crystal, case, theory, remark, result
"hydroxylated monoclinic HfO2(001), with 7.6 bridging OH per nm²", "reaction O-H* + HfCl4 → O-HfCl3* + HCl (first ligand exchange), 1.06 nm² cell", r2SCAN+rVV10, -, "change in zero-point energy on adsorption, before reaction 0.03 eV; zero-point correction to ΔE_rxn, from the separated reactants to the separated products -0.10 eV"
"Si(111), with one F on each top Si atom", "etch step (*Si)3Si• + XeF2(g) → (*Si)3SiF + XeF(g) (the dangling bond taking F from XeF2), 1.15 nm² cell", r2SCAN+rVV10, -, ZPVE correction to the adsorption energy before reaction 0.02 eV; change in zero-point energy from the separated reactants to the separated products 0.00 eV
α-cristobalite SiO2(101) with 4.9 single silanols per nm², "reaction O-HfCl3* + OH → O-HfCl2(OH)* + Cl (ligand's substitution by a radical; following O-H* + HfCl4 → O-HfCl3* + HCl; the grafted Hf is bonded to one O and one OH of the surface), 1.63 nm² cell", r2SCAN+rVV10, an electron probably moves on adsorption; the surface has already gained unpaired spins, "change in zero-point energy on adsorption, before reaction 0.09 eV"
Si0.5Ge0.5(100)-(2×1) with its dimer atoms each bearing one F, "etch step F2(g) → F (on a further Ge) + F (on a further Si), with the surface's Ge-Si parted (the first reaction of F2 near the Si-Ge back bond of (*Ge)SiF3; once the site has reacted with 2 F2), at a site where one Ge atom starts bonded to Si at 2.36, Ge at 2.43, Ge at 2.44, Ge at 2.45 Å, 1.22 nm² cell", r2SCAN+rVV10, one random arrangement of the alloy, "ZPVE correction to the adsorption energy before reaction 0.02 eV; zero-point energy correction to the reaction energy, from separated reactants to product 0.06 eV"
bare (0001) surface of α-Al2O3, "ligand transfer O* + CCl4 → O-CCl3* + Cl*, which hands Cl to a top Al atom (originally bonded to 3 O), surface unit cell of 1.37 nm²", r2SCAN+rVV10, -, ZPVE correction to the adsorption energy before reaction 0.02 eV